GaS2Se2V (space group P2/m)
functional: PBEsol
remark: doubtful: it includes the strain energy of another functional's geometry
formation energy: -0.54 eV/atom

Al2InP3 (space group R3), at the lattice parameters of InGa2P3
functional: PBEsol
calculated band gap: 1.58 eV

CuF6Hf (space group P-1), sheared by +4.5% between the [100] and [010] axes
functional: PBE+U
density of states within about 0.2 eV of the Fermi level: 0.533 states/eV per atom

InGaAlAs3 (space group Cm)
functional: PBE
calculated band gap: 0.62 eV